amorphous SiO2 with 4.1 Si-CH3 per nm², C atom (in a molecule with no bond to the surface; bonded to H and 2 C; one of 5 alike) of intact adsorbed aniline, coverage 0.69 per nm² / HSE06 ΔSCF on r2SCAN+rVV10 geometries (remark: not checked against measurements; one small patch, and a learned potential made the glass) / core-level C 1s binding-energy shift (relative to C bonded to H and 2 C in gaseous aniline, 1.39 and 1.40 Å from its heavy neighbours) -1.17 eV